DFT results

Within DFT-r2SCAN, the (001) surface of FeCo14Ge (P4/mmm) is found to have a surface energy per unit area of 2.10 J/m2.

The (511) surface of In3SbTe3 (Cm) was studied in r²SCAN+rVV10, where its surface energy per unit area equals 0.47 J/m2.

Within DFT-r2SCAN, the (111) surface of Nb4CoSi (P4/mcc) (spin polarization neglected) is found to have a surface energy per unit area of 2.69 J/m2.

Within DFT-r2SCAN, the (111) surface of La2MgRu2 (C2/c) is found to have a surface energy per unit area of 0.93 J/m2.

Within DFT-r2SCAN, the (001) surface of Ba4Fe4O11 (Amm2) (remark: perhaps lowered by a distortion) is found to have a surface energy per unit area of 0.78 J/m2.

Within r²SCAN+rVV10, the (121) surface of LaLuO3 (Pnma) is found to have a surface energy per unit area of 1.40 J/m2.

The (01-15) surface of Ra3Sb2O8 (R-3m) was studied in DFT-r2SCAN, where its surface energy per unit area equals 0.54 J/m2.

The (001) surface of KGaSb4 (Pnma) was studied in r²SCAN+rVV10 (remark: may be polar), where its surface energy per unit area equals 0.55 J/m2.

The (10-11) surface of Tm5In3 (P63/mcm) was studied in DFT-r2SCAN, where its surface energy per unit area equals 1.20 J/m2.

The (010) surface of Sc2SiS (Cmcm) was studied in DFT-r2SCAN, where its surface energy per unit area equals 0.55 J/m2.

The (110) surface of Rb2PbO3 (Cmc21) was studied in r²SCAN+rVV10, where its surface energy per unit area equals 0.47 J/m2.

The (211) surface of Co3AgN (Pm-3m) was studied in DFT-r2SCAN, where its surface energy per unit area equals 1.89 J/m2.

The (103) surface of RuPdAl2 (P4/mmm) was studied in DFT-r2SCAN, where its surface energy per unit area equals 2.09 J/m2.

The (20-21) surface of C14 YMg2 was studied in DFT-r2SCAN, where its surface energy per unit area equals 0.98 J/m2.

Within DFT-r2SCAN, the (221) surface of Ti3Ge2 (P4/mbm) is found to have a surface energy per unit area of 1.79 J/m2.

Within DFT-r2SCAN, the (100) surface of TaV2C (Cm) is found to have a surface energy per unit area of 2.11 J/m2.